DFT results

Formula & Symmetry & System & Theory & Remark & Result \\
\hline
rhombohedral TiBi$_2$CaO$_6$ & R3 & under 16 GPa pressure & HSE06 hybrid DFT & - & computed electronic band gap 3.84 eV \\
monoclinic arsenic monosulfide & C2/c & under 1.5 GPa pressure & rev-vdW-DF2 & - & hole conductivity effective mass (directional harmonic mean) 0.622 m_0 \\
orthorhombic RuYbO$_3$ & Pnma & - & r2SCAN meta-GGA & doubtful & density of states N(E) averaged over approximately E$_F$ ± 0.4 eV 0.594 states/eV per atom; degree of spin polarisation around E$_F$ -93.10 % \\
Mn4Ir3PtSn4 & P-43m & spins up-up-down-down & BLYP & doubtful & energy relative to the ferromagnetically initialized state -73.89 meV per Mn atom \\
orthorhombic Ga$_2$In$_2$YAs$_5$ & Immm & - & MACE-MPA-0 (machine-learned potential) & - & lowest zone-center optical phonon frequency (negative if imaginary) -83.51 cm-1 \\
rhombohedral CsClF$_6$ & R$\bar{3}$m & - & HSE06 hybrid DFT & doubtful: two programs disagree under PBEsol & n(193 nm) 1.449; extinction coefficient k at 193 nm 0.000 \\
NiGe2 & Fm-3m & - & DFT-LDA & - & elastic constant C$_{44}$ 37.99 GPa; Voigt-Reuss-Hill Poisson ratio ν$_{VRH}$ 0.376; longitudinal wave velocity of the polycrystalline aggregate 4.879 km/s; S-wave velocity of the polycrystalline material 2.178 km/s; elastic Debye temperature θ$_D$ 298.2 K \\
orthorhombic Zn$_3$STe$_2$ & C222 & -2.25% equibiaxial strain in (001) & HSE06 hybrid DFT & - & computed lowest direct band-gap energy E$_{dir}$ 1.223 eV; energy relative to the unstrained structure 8.104 meV per atom; mean biaxial stress (tension positive) -2.408 GPa \\